First-principles data

β-phase Si3N4 (0001) surface with areal densities of 6.0 NH2/nm² and 6.0 NH/nm², band of the antisymmetric N-H stretch of hydrogen-bonded NH2 bonded to two Si (one mode per cell) at the reacting site after the step N-MoF5* + NH3 → N-MoF4(NH2)* + HF (earlier: MoF6 binds at N-H and loses F as HF; one surface proton had also moved), cell area 1.5 nm²
functional: rev-vdW-DF2
remark: the product may have lower forms
mean bond distance of the stretching bonds: 1.052 Å